germanium at the Σ5 (210)[001] symmetric tilt grain boundary in bcc molybdenum, preferred segregation site, areal solute density 1/0.89 nm⁻² by DFT-r2SCAN → distance from the Ge solute to the nearest Mo atom 2.54 Å, q_Bader of the Ge solute -0.69 e, Voronoi cell volume of the Ge solute 14.8 Å3